Computed values

| Compound | Space group | System | Theory | Result |
|---|---|---|---|---|
| Cu7Be | Fm-3m | - | r²SCAN | magnetic moment 0.00 μB per atom |
| La₂B₄O₉ | P1̄ | - | r²SCAN | formation energy -3.10 eV per atom |
| Zr₆PtSn(110) surface | Pm3̄ | - | r²SCAN | surface energy 1.83 J/m² |
| CuGeAsS | R3m | - | r²SCAN | energy of the cheapest swap of two unlike atoms 1.04 eV |
| Sr₇Bi₃O₂(110) surface | I4/mmm | - | r²SCAN | surface energy 0.49 J/m² |
| Mn₅B₆ | Cmmm | - | GGA-PBEsol | magnetic moment 0.48 μB per atom |
| PdAu₂Te₆ | P3̄1m | - | optB86b-vdW | depth of a free layer's highest filled level below the vacuum's 4.80 eV; step in the vacuum level across a free layer 0.00 eV; calculated excess of a free layer's band gap over the crystal's 0.00 eV; net moment of a free layer 0 μB per nm²; exfoliation energy 57.6 meV/Å² |
| MgHgZn2Se4 | I-42m | - | HSEsol | magnetic moment 0.00 μB per atom |
| ZrMoN(001) surface | P4/nmm | - | DFT-LDA | work function 3.11 eV |
| Ba3AlSb3 | Cmce | - | r²SCAN | electronic permittivity by r2SCAN 9.30 |
| Y3IrO6 | R-3 | (21-34) surface | r²SCAN | surface energy 1.42 J/m² |
| Hg₂ZnSe₃ | Cc | - | derived from HSE06, and from the study of doping limits (r2SCAN+rVV10, against HSE06's band edges) | span between the two doping limits 1.34 eV |
| Bi₅Os₂O₁₂ | C2/m | - | r2SCAN+rVV10 | formation energy -1.25 eV per atom |
| SrPd2Pt3 | P6/mmm | (21-31) surface | r²SCAN | surface energy 1.61 J/m² |
| Tl2Ir2O7 | Fd-3m | - | r²SCAN | density 11.25 g/cm³; energy above competing phases -51 meV/atom; cohesive energy 4.41 eV/atom; states at Fermi level 0.28 per eV per atom |
| MgZnSi₂P₄ | I4̄ | - | r2SCAN+rVV10 | density-of-states mass of the electrons 0.36 mₑ; density-of-states mass of the holes 0.55 mₑ; electrons' least distance to the next band, among the states near their edge 0.74 eV; electron mass in the lightest direction 0.29 mₑ; electron mass in the heaviest direction 0.56 mₑ; distance from the electrons' edge to the other spin's 0.00 eV |